Calculated properties

(100)-oriented Ca4ZnO5 surface (I4, #79), 11.0 Å thick film
functional: HSE06
calculated E_gap: 3.7 eV

Y2AlN3 (C2/m, #12)
functional: HSE06
incompressibility: 156 GPa